Computed values

Q: What does HISS give for MnWB (space group P4/mbm)?
A: The density of electronic states g(E) within roughly 0.4 eV on either side of the Fermi level is 0.202 states/eV per atom and the spin polarization near EF is -22.17 %.